{"compound": "Sb on Si's site near the interface of SiO2 on Si3N4", "system": "1.3 Å into the amorphous SiO2 from interface 2, at a site bonded to 1 N + 3 O", "method": "hybrid DFT (HSE06)", "remark": "one site in one model; this method missed its lab check", "vertical level above valence band of amorphous Si3N4 (charge +1 to 0) [eV]": 2.11, "relaxation energy after the vertical transition (charge +1 to 0) [eV]": 1.82, "mass-weighted displacement ΔQ between the charge states (+1/0) [amu^½ Å]": 4.7}